Calculated properties

CaV2O2F8 (space group C2/m) by r2SCAN+rVV10 → interlayer distance in the bulk crystal 6.67 Å, closest atomic contact between neighboring layers 2.70 Å
TlCu$_{2}$SnBr$_{8}$ (space group P-1) by r2SCAN+rVV10 → interlayer distance in the bulk crystal 4.81 Å, closest atomic contact between neighboring layers 3.47 Å
yttrium thiophosphate (space group P2$_{1}$/c) by r2SCAN+rVV10 → interlayer distance in the bulk crystal 6.93 Å, closest atomic contact between neighboring layers 3.59 Å
C8H8CoN4O2S2 (space group P21/c) by r2SCAN+rVV10 → interlayer distance in the bulk crystal 7.08 Å, closest atomic contact between neighboring layers 2.44 Å
HgTe (space group Pnma) by r2SCAN+rVV10 → interlayer distance in the bulk crystal 4.60 Å, closest atomic contact between neighboring layers 3.46 Å
Sr4Pt (space group Cmce) by r2SCAN+rVV10 → interlayer distance in the bulk crystal 7.50 Å, closest atomic contact between neighboring layers 4.36 Å
C$_{12}$H$_{8}$N$_{2}$O$_{4}$Zn (space group Fdd2) by r2SCAN+rVV10 → interlayer distance in the bulk crystal 4.88 Å, closest atomic contact between neighboring layers 2.30 Å
NbPtSe$_{4}$ (space group Cm) by r2SCAN+rVV10 → interlayer distance in the bulk crystal 6.23 Å, closest atomic contact between neighboring layers 3.63 Å